First-principles data

Formula & Symmetry & Method & Net magnetic moment [μB/atom] \\
\hline
Cl$_6$K$_2$Ru & No. 225 & PBE & 0.22 \\
Na5LiSi2O7 & P1 & r2SCAN & 0.00 \\